{"formula": "lanthanum oxide", "sg": "C2/m", "xc": "r²SCAN", "density [g/cm³]": 5.92, "energy above competing phases [meV/atom]": 91, "cohesive energy [eV/atom]": 6.87, "measured": "La2O3 (P-3m1): cohesive energy = 7.04 eV per atom; La2O3 (hexagonal, P-3m1): density = 6.51 g/cm³ (X-ray)"}
{"formula": "Mg3Ni7B2", "sg": "R-3m", "xc": "r²SCAN", "density [g/cm³]": 6.02, "energy above competing phases [meV/atom]": -15, "cohesive energy [eV/atom]": 4.47, "states at Fermi level [per eV per atom]": 0.44}
{"formula": "CuGeAsTe", "sg": "Pmn21", "xc": "r²SCAN", "density [g/cm³]": 5.78, "energy above competing phases [meV/atom]": 15, "cohesive energy [eV/atom]": 3.31, "states at Fermi level [per eV per atom]": 0.14}
{"formula": "Zn2P", "sg": "P-3m1", "xc": "r²SCAN", "density [g/cm³]": 4.87, "energy above competing phases [meV/atom]": 130, "cohesive energy [eV/atom]": 2.21, "states at Fermi level [per eV per atom]": 0.09}